Task: estimate the LAK + Boltzmann transport with a constant mean free path result for Hf5 Ni1 Sn3 in #193 (r2SCAN-optimized geometry) (remark: the same calculation in r2SCAN missed its lab check; so anisotropic that a polycrystal's value can lie far from the mean).
Answer: single-band carrier concentration at 295 K from the absolute value of the mean RH 9.15 ×10²² cm⁻³ and Hall mobility at 295 K divided by the mean free path in nm 0.405 cm²/(V s)

Task: estimate the LDA on r2SCAN+rVV10 geometries result for a shorted capacitor of polar (Pca21) Hf0.5Zr0.5O2 (001) on W(110) and under Mo(110) (8 cation planes thick, ordered alloy, bcc W and bcc Mo strained to fit the film, abrupt single-domain model, polarization counted from cubic fluorite, polarized away from the top interface) (remark: not checked against measurements; sensitive to the k-mesh).
Answer: out-of-plane internal field E_int in the film (positive if parallel to the polarization) 1.1 MV/cm